Computed values

Compound & Symmetry & Case & Method & Remark & A_iso(¹³⁹La) [MHz] & Anisotropic ¹³⁹La hyperfine coupling constant b (A∥ = a + 2b) [MHz] \\
\hline
hexagonal La2O3 & P-3m1 & Ge on La's site next to a vacancy of O, charge 0, spin 1/2, on the O site with 4 La at a mean 2.39 Å, about Cs symmetry, nucleus: La with 7 O at 2.40 to 2.74 Å, 5.59 Å from the atom with the most spin & PBEsol on HSE06 geometries & this charge is never the stable one; the isotropic part lacks core polarization & 10.8 & 1.31 \\